Computed values

We ran GGA-PBEsol on the orthorhombic TiIrO₄(010) surface (#65) (6.4 Å film) and found that its surface energy γ is 0.93 J m-2. We ran MACE-MPA-0 (machine-learned potential) on the WC-type MoP(112̄0) surface (8.1 Å film) and found that its surface energy γ is 2.27 J m-2. When the C54 TiSi₂(100) surface (4.8 Å film) is calculated with PET-OMat-S (machine-learned potential), the surface energy γ is 1.93 J m-2. When the monoclinic ordered Sc₀.₈Ga₀.₂N(110) surface (#12) (8.9 Å film) is calculated with GGA-PBEsol, the surface energy γ is 2.69 J m-2. When the tetragonal Fe₂CoAl(110) surface (#123) (7.7 Å film) is calculated with GGA-PBEsol, the surface energy γ is 2.35 J m-2. When the gamma-TaNO(100) surface (12.4 Å film) is calculated with MACE-MPA-0 (machine-learned potential), the surface energy γ is 0.99 J m-2. When the orthorhombic TiCoSi(100) surface (#62) (9.1 Å film) is calculated with GGA-PBEsol, the surface energy γ is 2.94 J m-2. When the tetragonal NbTiO₄(100) surface (#119) (7.8 Å film) is calculated with r²SCAN (remark: doubtful: it includes the strain energy of another functional's geometry), the surface energy γ is 0.78 J m-2. We ran LDA on the tetragonal PbSi₂Ge₃(100) surface (#119) (8.2 Å film) (remark: doubtful: it includes the strain energy of another functional's geometry) and found that its surface energy γ is 0.88 J m-2. We ran r²SCAN on the fluorite-type NiSi₂(111) surface (9.4 Å film) (remark: doubtful: it includes the strain energy of another functional's geometry) and found that its surface energy γ is 1.14 J m-2. When the tetragonal Co₂NiSi₆(100) surface (#139) (5.6 Å film) is calculated with PET-MAD-S 1.6 (machine-learned potential), the surface energy γ is 1.78 J m-2. When the (0001) surface of α-quartz SiO2 (P3221) (5.4 Å film) is calculated with GGA-PBEsol, the surface energy γ is 2.34 J m-2. Experimentally, SiO2 (quartz, P3121) has a mean surface energy of 0.78 J/m² (powder). We ran GGA-PBE on the (11-20) surface of Ga2AlPSb2 (P3m1) (6.3 Å film) (remark: doubtful: it includes the strain energy of another functional's geometry) and found that its surface energy γ is 0.51 J m-2. When the rhombohedral ordered Ta₀.₅Nb₀.₅C(112̄0) surface (#166) (9.4 Å film) is calculated with WC (remark: doubtful: it includes the strain energy of another functional's geometry), the surface energy γ is 3.51 J m-2. When the α-Ga₂O₃(101̄1) surface (6.2 Å film) is calculated with MACE-MPA-0 (machine-learned potential), the surface energy γ is 0.64 J m-2. We ran SevenNet-0 (machine-learned potential) on the B2 MgSc(110) surface (#221) (7.6 Å film) and found that its surface energy γ is 0.82 J m-2.